Calculated properties

| compound | symmetry | system | method | result |
|---|---|---|---|---|
| beryllium sulfide (BeS) | F-43m, no. 216 | temperature: 300, grain: 20 | Boltzmann equation in PET-MAD, on a structure that the potential relaxed and DFT didn't | direction-averaged κ_L for 20 nm grains at 300 K from the phonon BTE with an MLIP 21.82 W/m·K |
| scandium aluminum nitride (ScAl4N5) | R3m, no. 160 | - | HSE06 hybrid DFT | average volume per atom 11.2 Å3/atom |
| magnesium copper germanide (MgCu2Ge) | I4_1/amd, no. 141 | - | r2SCAN meta-GGA | formation enthalpy -0.14 eV/atom |
| cesium tin phosphide (Cs5SnP3) | C2/m, no. 12 | - | r2SCAN meta-GGA | calculated energy gap 0.83 eV |
| mercury zinc gold oxide (Hg3ZnAu8O16) | P-4, no. 81 | - | r2SCAN+rVV10 | formation enthalpy -0.39 eV/atom |
| HfC2N4 | C2/c, no. 15 | - | r2SCAN+rVV10 | volume-normalised total infrared band strength in the range 1800–2500 cm⁻¹ 122.77 km/mol per Å³ |
| ZnCdSi2As4 | I-4, no. 82 | (110) facet | r2SCAN meta-GGA | surface energy 0.68 J/m2 |
| LiBaC12 | P6/mmm | - | r2SCAN meta-GGA | average volume per atom 10.4 Å3/atom |